Si: the Si(001) surface with 1 As, 2 Cl and 2 H added, structure b7cac4 was studied in r2SCAN, where its energy relative to the initial configuration equals -5.17 eV.